Computed values

formula & symmetry & theory & mean imaginary part of the interband dielectric function from 800 to 2500 nm \\
\hline
Mo4Hf9B & P63/mmc & r²SCAN & 45 \\
Ga2GeSb & I-42d & r²SCAN+rVV10 & 6.9 \\
Ni2TlSe2 & I4/mmm & r²SCAN & 17 \\
Cr2W3V4 & C2/m & r²SCAN & 43 \\
Cu6Ca2As5 & I4/mmm & r²SCAN & 17 \\
GaVNbC & P63mc & r²SCAN & 27 \\
Y2IrAl4Ge2 & I4/mmm & r²SCAN & 20 \\
ZnRu2Hf & P4/mmm & r²SCAN & 22 \\
Al4Ag3 & R3m & r²SCAN & 92 \\
RuNbLa & P4/nmm & r²SCAN & 27 \\
Al2Au6Ag & Amm2 & r²SCAN & 53 \\
LiErSn & P63mc & r²SCAN & 14 \\
BiAg3Pd4 & I4/mmm & r²SCAN & 34 \\
Ga2YCa & Amm2 & r²SCAN & 26 \\
NiRu4Ga5 & P4/mmm & r²SCAN & 20 \\
Sn2Al2Sr & I4/mmm & r²SCAN & 16 \\
CuRhCoTa & Pmmm & r²SCAN & 29 \\
Co3Mn4Cr & P4/mmm & r²SCAN & 37 \\
In2ZnLa3 & P4/mmm & r²SCAN & 33 \\
V5C2 & C2/c & r²SCAN & 53 \\
Pt5TlP & P4/mmm & r²SCAN & 35 \\
RhSe & R3m & r²SCAN & 31 \\
ZnFe2Ti2 & Immm & r²SCAN & 36 \\
Au2Pd2Sc & C2/m & r²SCAN & 31 \\
Co2Pt & Immm & r²SCAN & 48 \\
Al3Au2IrZr3 & P-62m & r²SCAN & 31 \\
hexagonal Nb5Ge3 & - & r²SCAN & 45 \\
Sn3ZnSr2 & Pmm2 & r²SCAN & 19 \\
Pb2Ti6O & P-3m1 & r²SCAN & 40 \\
TcKP & P4/nmm & r²SCAN+rVV10 & 15 \\
Al9Mn2Ba & P6/mmm & r²SCAN & 21 \\
Rh6WNb & P-6m2 & r²SCAN & 34 \\